{"formula": "junction between Y0.5La0.5ScO3 and Ca0.5Ba0.5TiO3 on Y0.5La0.5ScO3(001)", "xc": "a dielectric-dependent hybrid + SOC", "hole barrier from the first layer into the second [eV]": -0.269, "calculated first layer's gap [eV]": 6.313, "calculated second layer's gap [eV]": 3.293}